Calculated properties

- reduced-density amorphous InGaZnO4 (ρ = 5.24 g cm⁻³), O atom (neighbours Zn at 1.90 Å (which has 4 O), In at 2.08 Å (4 O), Zn at 2.16 Å (4 O), In at 2.23 Å (5 O); 3.98 Å from the defect) at an O vacancy (charge +2; the missing O was bonded to 3 In and 1 Zn; nearest metals In at 2.4 Å, In at 2.6 Å, Zn at 2.8 Å, In at 3.2 Å and Zn at 3.3 Å): r2SCAN with half a core hole (remark: such values missed their lab check; a learned potential made the glass; includes a lasting rearrangement of the glass) change in oxygen K-edge X-ray absorption onset energy from that of the same atom without the defect 0.31 eV, O K-edge XAS centroid shift vs. the same atom in the defect-free structure -0.13 eV